Simulation summary

Q: What does HSE06 give for EuTi2Ir2 [I4/mmm, No. 139]?
A: The E_form is -0.75 eV atom⁻¹.

Task: estimate the MACE-MPA-0 (machine-learned potential) result for Y2NiCuC [P4/mmm, No. 123].
Answer: elastic constant C44 29.57 GPa, Hill-averaged Poisson ratio 0.299, vL (polycrystal) 5.071 km/s, transverse acoustic velocity vT in polycrystalline form 2.714 km/s and Debye temperature from elastic constants 346.0 K

Q: What does LDA+U give for In2MnZnF6 [Fm-3m]?
A: The bulk modulus B0 is 90 GPa.

Q: What does HSE06 give for CaNi3Al2 [P6/mmm, No. 191]?
A: The theoretical electronic band gap is 0.00 eV.